Simulation summary

Calculations on the ligand redistribution RhHCl2(g) + BH3(g) → RhH2Cl(g) + BH2Cl(g) with CCSD(T)//ωB97X-D3(BJ) (remark: not checked against measurements; a large T1 diagnostic) yield an enthalpy change of the reaction at 298 K of -76.3 kJ mol⁻¹.
With ωB97M-V//ωB97X-D3(BJ), we obtain for the gas-phase insertion RuCl2(CO)3 + SiCl2 → Ru(SiCl3)Cl(CO)3 (remark: this method missed its lab check on transition metals' reaction enthalpies) an enthalpy change of the reaction at 298 K of -281.2 kJ mol⁻¹, a reaction Gibbs energy ΔrG at 100 °C and 1 bar of -211.4 kJ mol⁻¹, a reaction Gibbs energy ΔrG at 200 °C and 1 bar of -192.1 kJ mol⁻¹, a reaction Gibbs energy ΔrG at 300 °C and 1 bar of -172.8 kJ mol⁻¹ and a reaction Gibbs energy ΔrG at 400 °C and 1 bar of -153.6 kJ mol⁻¹.
Calculations on the gas-phase silylation Pt(CH3)2(CO)2 + Si2H6 → Pt(SiH3)(CH3)(CO)2 + SiH3CH3 with ωB97M-V//ωB97X-D3(BJ) (remark: not checked against measurements) yield an enthalpy change of the reaction at 298 K of -93.1 kJ mol⁻¹, a reaction Gibbs energy ΔrG at 100 °C and 1 bar of -91.4 kJ mol⁻¹, a reaction Gibbs energy ΔrG at 200 °C and 1 bar of -90.8 kJ mol⁻¹, a reaction Gibbs energy ΔrG at 300 °C and 1 bar of -90.1 kJ mol⁻¹ and a reaction Gibbs energy ΔrG at 400 °C and 1 bar of -89.3 kJ mol⁻¹.
Calculations on the gas-phase protolysis Ni(acac)2 + CH3CH(CH3)OH → Ni(CH3CH(CH3)O)(acac) + Hacac (Hacac: acetylacetone (enol), acac: acetylacetonate) with PBE0-D3(BJ)//ωB97X-D3(BJ) (remark: the same calculation in ωB97M-V missed its lab check on transition metals' reaction enthalpies; a ground state's spin is unsure) yield an enthalpy change of the reaction at 298 K of 96.8 kJ mol⁻¹.
With ωB97M-V//ωB97X-D3(BJ), we obtain for the gas-phase silylation YCp3 + SiH4 → Y(SiH3)Cp2 + CpH (remark: not checked against measurements) an enthalpy change of the reaction at 298 K of 171.2 kJ mol⁻¹, a reaction Gibbs energy ΔrG at 100 °C and 1 bar of 138.6 kJ mol⁻¹, a reaction Gibbs energy ΔrG at 200 °C and 1 bar of 130.7 kJ mol⁻¹, a reaction Gibbs energy ΔrG at 300 °C and 1 bar of 123.0 kJ mol⁻¹ and a reaction Gibbs energy ΔrG at 400 °C and 1 bar of 115.5 kJ mol⁻¹.
With ωB97M-V//ωB97X-D3(BJ), we obtain for the gas-phase ligand exchange MoCp2Cl2 + AlCl3 → MoCpCl3 + AlCpCl2 (remark: not checked against measurements) an enthalpy change of the reaction at 298 K of 105.8 kJ mol⁻¹, a reaction Gibbs energy ΔrG at 100 °C and 1 bar of 87.4 kJ mol⁻¹, a reaction Gibbs energy ΔrG at 200 °C and 1 bar of 82.9 kJ mol⁻¹, a reaction Gibbs energy ΔrG at 300 °C and 1 bar of 78.4 kJ mol⁻¹ and a reaction Gibbs energy ΔrG at 400 °C and 1 bar of 73.9 kJ mol⁻¹.
Calculations on the gas-phase protolysis SiHF3 + H2 → SiH2F2 + HF with r2SCAN-D4//ωB97X-D3(BJ) yield an enthalpy change of the reaction at 298 K of 156.9 kJ mol⁻¹.
Calculations on the ligand redistribution WH3F3(g) + BH3(g) → WH4F2(g) + BH2F(g) with PBE0-D3(BJ)//ωB97X-D3(BJ) (remark: not checked against measurements) yield an enthalpy change of the reaction at 298 K of -34.7 kJ mol⁻¹.
With CCSD(T)//ωB97X-D3(BJ), we obtain for the gas-phase ligand exchange Si(CH3)2(OCH3)2 + Al(CH3)3 → Si(CH3)3(OCH3) + Al(CH3O)(CH3)2 (remark: not checked against measurements) an enthalpy change of the reaction at 298 K of -26.5 kJ mol⁻¹.
With r2SCAN-D4//ωB97X-D3(BJ), we obtain for RuOF4 + GeH3 → RuOF3 + GeH3F (abstraction, gas phase) (remark: the same calculation in ωB97M-V missed its lab check on transition metals' reaction enthalpies) an enthalpy change of the reaction at 298 K of -193.7 kJ mol⁻¹.
With ωB97M-V//ωB97X-D3(BJ), we obtain for the gas-phase reaction Ru(C2H5)Cp(CO)2 + Si(OH)(OSiH3)3 → Ru(C2H5)(OH)(CO)2 + Si(OSiH3)3(cyclo[CHCHCHCHCH]) (second reactant: a molecular model of a lone silanol; surface modeled: silica) (remark: not checked against measurements) an enthalpy change of the reaction at 298 K of 273.5 kJ mol⁻¹, a reaction Gibbs energy ΔrG at 100 °C and 1 bar of 274.7 kJ mol⁻¹, a reaction Gibbs energy ΔrG at 200 °C and 1 bar of 274.3 kJ mol⁻¹, a reaction Gibbs energy ΔrG at 300 °C and 1 bar of 273.8 kJ mol⁻¹ and a reaction Gibbs energy ΔrG at 400 °C and 1 bar of 273.1 kJ mol⁻¹.
With ωB97M-V//ωB97X-D3(BJ), we obtain for the protonolysis reaction Al(CH3)(OH)2(g) + H2O(g) → Al(OH)3(g) + CH4(g) an enthalpy change of the reaction at 298 K of -129.6 kJ mol⁻¹, a reaction Gibbs energy ΔrG at 100 °C and 1 bar of -118.4 kJ mol⁻¹, a reaction Gibbs energy ΔrG at 200 °C and 1 bar of -115.7 kJ mol⁻¹, a reaction Gibbs energy ΔrG at 300 °C and 1 bar of -112.9 kJ mol⁻¹ and a reaction Gibbs energy ΔrG at 400 °C and 1 bar of -110.1 kJ mol⁻¹.
With r2SCAN-D4//ωB97X-D3(BJ), we obtain for the gas-phase abstraction by atomic Cl from Cu(iPr-amd), giving Cu(CH3CH(CH3)NC(CH2)NCH(CH3)CH3) and HCl (iPr-amd: N,N'-diisopropylacetamidinate) (remark: the same calculation in ωB97M-V missed its lab check on transition metals' reaction enthalpies) an enthalpy change of the reaction at 298 K of -50.8 kJ mol⁻¹.
Calculations on the abstraction reaction of Al(CH3CH(CH3)O)(CH3)2 with CF3 in the gas phase, yielding Al(CH3C(CH3)O)(CH3)2 and CHF3 with PBE0-D3(BJ)//ωB97X-D3(BJ) yield an enthalpy change of the reaction at 298 K of -58.2 kJ mol⁻¹.
With ωB97M-V//ωB97X-D3(BJ), we obtain for the gas-phase oxidative addition Mo(EtCp)2 + CH4 → MoH(EtCp)2(CH3) (remark: this method missed its lab check on transition metals' reaction enthalpies) an enthalpy change of the reaction at 298 K of -10.7 kJ mol⁻¹, a reaction Gibbs energy ΔrG at 100 °C and 1 bar of 52.8 kJ mol⁻¹, a reaction Gibbs energy ΔrG at 200 °C and 1 bar of 69.5 kJ mol⁻¹, a reaction Gibbs energy ΔrG at 300 °C and 1 bar of 86.0 kJ mol⁻¹ and a reaction Gibbs energy ΔrG at 400 °C and 1 bar of 102.2 kJ mol⁻¹.
Calculations on the gas-phase protolysis RhCp(CO)2 + HBr → RhBr(CO)2 + CpH with PBE0-D3(BJ)//ωB97X-D3(BJ) (remark: the same calculation in ωB97M-V missed its lab check on transition metals' reaction enthalpies) yield an enthalpy change of the reaction at 298 K of 78.1 kJ mol⁻¹.
Calculations on the gas-phase abstraction Cu(Me-amd) + Cl → Cu(CH3NC(CH3)NCH2) + HCl (Me-amd: N,N'-dimethylacetamidinate) with ωB97M-V//ωB97X-D3(BJ) (remark: this method missed its lab check on transition metals' reaction enthalpies) yield an enthalpy change of the reaction at 298 K of -96.2 kJ mol⁻¹, a reaction Gibbs energy ΔrG at 100 °C and 1 bar of -100.9 kJ mol⁻¹, a reaction Gibbs energy ΔrG at 200 °C and 1 bar of -102.7 kJ mol⁻¹, a reaction Gibbs energy ΔrG at 300 °C and 1 bar of -104.5 kJ mol⁻¹ and a reaction Gibbs energy ΔrG at 400 °C and 1 bar of -106.4 kJ mol⁻¹.
Calculations on the gas-phase silylation Ti(CH3)2Cp2 + SiH4 → Ti(SiH3)(CH3)2Cp + CpH with PBE0-D3(BJ)//ωB97X-D3(BJ) (remark: not checked against measurements) yield an enthalpy change of the reaction at 298 K of 156.8 kJ mol⁻¹.
With r2SCAN-D4//ωB97X-D3(BJ), we obtain for the gas-phase reaction Si(CH3)2(N(CH3)2)2 + Si(NH2)(OSiH3)3 → Si(CH3)2(NH2)(N(CH3)2) + Si(OSiH3)3(N(CH3)2) (second reactant: a molecular model of an amino group on oxide; surface modeled: silicon oxynitride) (remark: not checked against measurements) an enthalpy change of the reaction at 298 K of -0.5 kJ mol⁻¹.
With PW6B95-D3(BJ)//ωB97X-D3(BJ), we obtain for the insertion reaction RuOF4 + SiCl2 → RuO(SiCl2F)F3 in the gas phase (remark: the same calculation in ωB97M-V missed its lab check on transition metals' reaction enthalpies; a species has a lower, rearranged form) an enthalpy change of the reaction at 298 K of -363.3 kJ mol⁻¹.
Calculations on the gas-phase protolysis TaH3Cp2 + CH3C(O)OH → TaH2(CH3C(O)O)Cp2 + H2 with r2SCAN-D4//ωB97X-D3(BJ) (remark: the same calculation in ωB97M-V missed its lab check on transition metals' reaction enthalpies) yield an enthalpy change of the reaction at 298 K of -52.4 kJ mol⁻¹.
With ωB97M-V//ωB97X-D3(BJ), we obtain for the gas-phase ligand exchange InH2Cl + AlH3 → InH3 + AlH2Cl (remark: not checked against measurements) an enthalpy change of the reaction at 298 K of -40.0 kJ mol⁻¹, a reaction Gibbs energy ΔrG at 100 °C and 1 bar of -39.6 kJ mol⁻¹, a reaction Gibbs energy ΔrG at 200 °C and 1 bar of -39.5 kJ mol⁻¹, a reaction Gibbs energy ΔrG at 300 °C and 1 bar of -39.3 kJ mol⁻¹ and a reaction Gibbs energy ΔrG at 400 °C and 1 bar of -39.2 kJ mol⁻¹.
Calculations on the protonolysis reaction MoO2(NH2)Cl(g) + NH3(g) → MoO2(NH2)2(g) + HCl(g) with ωB97M-V//ωB97X-D3(BJ) (remark: this method missed its lab check on transition metals' reaction enthalpies) yield an enthalpy change of the reaction at 298 K of 58.1 kJ mol⁻¹, a reaction Gibbs energy ΔrG at 100 °C and 1 bar of 60.4 kJ mol⁻¹, a reaction Gibbs energy ΔrG at 200 °C and 1 bar of 60.6 kJ mol⁻¹, a reaction Gibbs energy ΔrG at 300 °C and 1 bar of 60.6 kJ mol⁻¹ and a reaction Gibbs energy ΔrG at 400 °C and 1 bar of 60.4 kJ mol⁻¹.
With CCSD(T)//ωB97X-D3(BJ), we obtain for the gas-phase ligand exchange Ga(CH3)3 + SiF4 → Ga(CH3)2F + SiF3CH3 (remark: not checked against measurements) an enthalpy change of the reaction at 298 K of 10.1 kJ mol⁻¹.